First-principles data

Al2O3 on arsenic-terminated (001) In0.5Ga0.5As, As atom (bonded to 1 As at 2.47 Å, 1 Ga at 2.51 Å and 2 In at 2.65 to 2.68 Å; bonded to the added As; 6.8 Å into the In0.5Ga0.5As from the interface) at As on Ga's site with added H (charge +1; 8.8 Å into the In0.5Ga0.5As from the interface) in a stack by r2SCAN ΔSCF on HSE06 geometries (remark: atoms' shifts narrowly missed their lab check; one small model of the interface; the alloy is an ordered stand-in) -> As 3d binding energy shift referenced to the average in the interior of defect-free In0.5Ga0.5As 0.63 eV
CuAu-I ordered In0.5Ga0.5As, Sn_In-V_Ga associate, In and Ga in alternate (001) planes (the real alloy is mostly random), charge -2, atom: As with 1 Ga at 2.47 Å, 1 Sn at 2.59 Å and 1 In at 2.62 Å, 2.3 Å from the defect by HSE06 ΔSCF on r2SCAN geometries (remark: such values missed their lab check; one k-point can split like atoms by about 0.3 eV) -> As 3d BE shift vs. pristine crystal -0.61 eV
Al2O3 on arsenic-terminated (001) GaAs, As atom (bonded to 2 Ga at 2.40 to 2.42 Å and 1 Al at 2.68 Å; 0.0 Å from the defect's centre; 0.7 Å into the GaAs from the interface) at an As dangling bond (backed by two Ga and one Al) (charge -1; 0.7 Å into the GaAs from the interface) in a stack by r2SCAN ΔSCF on HSE06 geometries (remark: atoms' shifts narrowly missed their lab check; one small model of the interface) -> As 3d binding energy shift referenced to the average in the interior of defect-free GaAs -1.08 eV